[LAK] stack of monoclinic HfO2(001) between TiN(111) electrodes, interface index 1 (remark: one small model of the interface; the same calculation in HSE06 failed its lab check): electron barrier from the Fermi level to the oxide's CBM = 0.58 eV
[DFT-PBEsol] O-enriched TiN(001)/a-Ta2O5/TiN(001) stack (+5.2 O/nm²), interface index 1 (remark: one small model of the interface; the same calculation in HSE06 failed its lab check): electron barrier from the Fermi level to the oxide's CBM = 0.96 eV
[DFT-PBEsol] a stack of amorphous Al2O3 between Pt(111) electrodes, interface 1 (remark: one small model of the interface; the same calculation in HSE06 failed its lab check): electron barrier from the Fermi level to the oxide's CBM = 2.15 eV
[DFT-PBEsol] a-HfO2 sandwiched between two Ti3AlC(001) electrodes, interface index 2 (remark: one small model of the interface; the same calculation in HSE06 failed its lab check): electron barrier from the Fermi level to the oxide's CBM = 0.49 eV
[LAK] metal–insulator–metal stack of a-SiO2 between Mo(110) electrodes, with 1.8 more O atoms per nm², interface index 2 (remark: one small model of the interface; the same calculation in HSE06 failed its lab check): electron barrier from the Fermi level to the oxide's CBM = 2.32 eV
[DFT (r2SCAN)] stack of amorphous HfO2 and amorphous SiO2 between TiN(001) electrodes with 1.7 more O per nm², interface 2 (with the amorphous SiO2) (remark: one small model of the interface; the same calculation in HSE06 failed its lab check): electron barrier from the Fermi level to the oxide's CBM = 2.80 eV
[LAK] metal–insulator–metal stack of a-SiO2 between W(110) electrodes, with 1.8 more O atoms per nm², interface index 2 (remark: one small model of the interface; the same calculation in HSE06 failed its lab check): electron barrier from the Fermi level to the oxide's CBM = 2.33 eV
[LAK] a stack of monoclinic HfO2(001) between TaN(001) electrodes, interface 1 (remark: one small model of the interface; the same calculation in HSE06 failed its lab check): electron barrier from the Fermi level to the oxide's CBM = 0.70 eV
[DFT-PBEsol] a stack of amorphous ZrO2 between TiN(001) electrodes, interface 2 (remark: one small model of the interface; the same calculation in HSE06 failed its lab check): electron barrier from the Fermi level to the oxide's CBM = 0.54 eV
[DFT-PBEsol] stack of orthorhombic Hf0.5Zr0.5O2 between W(001) electrodes with 6.0 more O per nm², interface index 1 (remark: one small model of the interface; the same calculation in HSE06 failed its lab check): electron barrier from the Fermi level to the oxide's CBM = 1.06 eV
[DFT (r2SCAN)] Ru(0001)/a-Al2O3/Ru(0001) sandwich structure, interface index 1 (remark: one small model of the interface; the same calculation in HSE06 failed its lab check): electron barrier from the Fermi level to the oxide's CBM = 2.06 eV